compound; symmetry; system; method; remark; result
Bi1 O6 Ru2; P-31m, no. 162; -; LAK; doubtful: the average over energy may be far from the value at the Fermi level itself, and can even change the other way; density of states within about 0.2 eV of the Fermi energy 0.807 states/eV per atom
Pb3Hg5Se8; P3m1; -; GAM; doubtful: the gap is so narrow that the bands may be crossed or inverted; calculated lowest direct bandgap 0.028 eV
Si5 Sn1; Fmm2, no. 42; -; DFT (r2SCAN); doubtful: the gap is so narrow that the bands may be inverted; hole conductivity effective mass (directional harmonic mean) 0.248 m₀
Ag1 Co4 Ru2; R3m, no. 160; using the Ru2Co4Cu cell parameters; DFT-PBEsol; -; "density of states within about 0.2 eV of the Fermi energy 1.264 states/eV per atom; spin polarization P close to the Fermi level -23.02 %; largest atomic spin magnetic moment 1.585 μB"
Sc4FeZn3; P4/mmm; -; hybrid DFT (HSE06); -; density of states within about 0.2 eV of the Fermi energy 0.501 states/eV per atom
Pu1 Rh2 Si2; I4/mmm, no. 139; biaxially strained by +2% in the (100) plane; PBEsol+SOC; not the ground state; "density of states within about 0.2 eV of the Fermi energy 1.514 states/eV per atom; largest atomic spin magnetic moment 4.575 μB; magnitude of the largest atomic orbital magnetic moment 2.593 μB"
Pt1 S1 Se1; P3m1, no. 156; -; r²SCAN+D3(BJ); -; "cell length a 3.636 Å; unit-cell edge length c 20.76 Å; theoretical density 8.554 g/cm3; average nearest-neighbour interatomic distance 2.445 Å; min. S–1NN distance 2.407 Å; longest S–X distance (X = first-shell neighbor) 2.418 Å"
Ca1 La3 Pt2 Si2; P1, no. 1; -; r²SCAN+rVV10; -; density of states within about 0.4 eV of the Fermi energy 0.695 states/eV per atom
GaYN2; P-3m1; -; HSE06+D3; -; "theoretical density 5.501 g/cm3; average nearest-neighbour interatomic distance 2.061 Å; cell length a 3.842 Å; average distance from the Y site to its 5 nearest neighbors 2.277 Å"
C4H6Cl10Ge4; P-1; +0.5% uniaxial strain along [010]; rVV10; -; calculated band gap 3.4 eV
CoNiV2Sb4; P-3m1; +0.75% biaxial strain in the (0001) plane; DFT (r2SCAN); -; ε_zz (z normal to the (0001) plane) -0.747 %
Ge1 Ni2 Pt1 Sc4; R-3m, no. 166; -; DFT-PBEsol; -; cell volume per atom 16 Å^3/atom
Cr1 Te2; Pnnm, no. 58; biaxially strained by -0.5% in the (001) plane; DFT-PBEsol; not the ground state; "longest Cr–X distance (X = first-shell neighbor) 2.636 Å; ε_zz (z normal to the (001) plane) 0.439 %"
Cr3 Ni1 P4; Cc, no. 9; -; PET-OMat-S (machine-learned potential); -; cell volume per atom 12 Å^3/atom
Mg3 O1 Si1; Pm-3m, no. 221; -; HSEsol; -; calculated band gap 0.0 eV
Mg3 Pt3 Zn2; Immm, no. 71; -; SevenNet-0 (machine-learned potential); -; enthalpy of formation -0.7 eV per atom
Ba1 I4 V1; P2/m, no. 10; 120-degree spiral spin configuration; LDA+U; -; "largest atomic spin magnetic moment 2.780 μB; E − E(FM start) -0.646 meV per V atom"
Mo3Pt2NiSi3; P3m1; -; DFT (LDA); -; cell volume per atom 16 Å^3/atom
Cu2 Te3 Zr1; Imm2, no. 44; pressurized to 2 GPa; WC; -; calculated lowest direct bandgap 0.461 eV
Cu1 Si1 Sr1; P63/mmc, no. 194; -; DFT (LDA); -; density of states within about 0.2 eV of the Fermi energy 0.691 states/eV per atom
Ag1 Bi1 Te2; R-3m, no. 166; R-3m symmetry prior to optimization; hybrid DFT (HSE06); doubtful: it includes the strain energy of another functional's geometry; E − E(R3m) -118.2 meV per atom
Ge1 Hg1 Li2 S2 Se2; Fmm2, no. 42; biaxially strained by +2% in the (001) plane; DFT (r2SCAN); -; "E(ε) − E(0) 3.159 meV per atom; mean in-plane stress σ_∥ (positive = tensile) 1.077 GPa"
H6 In1 Li1 Rb2; Fm-3m, no. 225; -; DFT-PBEsol; -; enthalpy of formation -0.2 eV per atom
Cs1 La2 O4 Rb1; P-6m2, no. 187; -; evGW@r²SCAN; -; calculated lowest direct bandgap 5.293 eV